| Compound | Space group | Case | Method | Class margin from G₀W₀ quasiparticle energies [eV] | E_inv (G0W0, negative for inverted bands) [eV] |
|---|---|---|---|---|---|
| InBiS2 | P63/mmc | start: HSE06 | G0W0@HSE06 with spin-orbit coupling | 0.10 | -0.16 |
| LiCa2AlSi2 | Ibam | start: HSE06 | G0W0@HSE06 with spin-orbit coupling | 0.93 | 0.93 |